Simulation summary

Formula & System & Method & Remark & Result \\
\hline
a free-standing (110) film of 8 cation layers cut from polar orthorhombic (Pca21) HfO2 & polar axis c, at -3% biaxial strain, bare & one-shot HSE06 on r²SCAN+rVV10 orbitals and geometries & not checked against measurements; it may have no barrier to the lower form; only metastable & specific surface energy (mean of both faces, relative to the equally strained crystal) 1.84 J m⁻²; relative energy (unstrained monoclinic P21/c bulk taken as zero) 664.5 meV per cation \\
freestanding ($\bar{1}$01)-oriented monoclinic ZrO$_{2}$ (P21/c) thin film with a thickness of 8 cation layers & added O coverage of 3 per 35 Å² on each face, bound as peroxide & one-shot HSE06 on r²SCAN+rVV10 orbitals and geometries & not checked against measurements & specific surface energy (mean of both faces, relative to the crystal and free O2 at 0 K) 2.12 J m⁻²; E$_{rel}$ w.r.t. monoclinic P21/c bulk and O$_{2}$(g) at 0 K 585.1 meV per cation; reaction energy per O added to the bare film as a peroxide from O$_{2}$ (negative if favourable) 0.554 eV; ΔIP vs. bare film (bulk VBM reference, mean of both surfaces) 1.67 eV \\
a free-standing (112) film of 8 cation layers cut from tetragonal (P42/nmc) Hf0.5Zr0.5O2 & indexed on a 3.6 × 3.6 × 5.2 Å cell, Hf and Zr in alternate planes, at +3% biaxial strain, bare & r²SCAN on r²SCAN+rVV10 geometries & not checked against measurements; it may have no barrier to the lower form; only metastable & specific surface energy (mean of both faces, relative to the equally strained crystal) 1.65 J m⁻²; relative energy (unstrained monoclinic P21/c bulk taken as zero) 651.0 meV per cation; vacuum-level difference ΔE$_{vac}$ between the two sides (absolute value) 0.00 eV \\